r2SCAN+rVV10 gives an F atom (bonded to C; one of 3 alike) of intact adsorbed CF3I on bare Cu(111) surface (areal coverage of 1.14 per square nanometer) a bond length F-C of 1.33 Å and a height above the adsorbate-free surface's top heavy atom of 4.9 Å.